First-principles data

Crystal	System	Theory	Remark	Result
electron-attachment-induced OH loss from gas-phase AlH(OH) giving AlH⁻	-	r2SCAN-D4//ωB97X-D3(BJ)	not checked against measurements	reaction threshold energy from thermochemistry at 0 K 3.83 eV
rs-AlN with 16.7 cation% Zn and 8.33 cation% V	0 GPa, Al36Zn8V4N48 quasirandom supercell, single configuration	PBEsol	the same calculation in r2SCAN+rVV10 missed its lab check	energy relative to the wurtzite-type (B4) structure 271.9 meV per formula unit
interstitial Ru atom in hydrogenated amorphous carbon (a-C:H) containing 36 at.% H	ensemble mean over amorphous models, lowest-energy site in each	r²SCAN	not checked against measurements; the glass is a bond-switching model; inside a band	ε(2+/+) − Ev -1.08 eV
gas-phase dissociative ionization e⁻ + InCl3(OMe2) → InCl2(OMe2) + Cl⁺ + 2 e⁻	-	B2GP-PLYP-D3(BJ)//ωB97X-D3(BJ)	not checked against measurements	reaction threshold energy from thermochemistry at 0 K 16.82 eV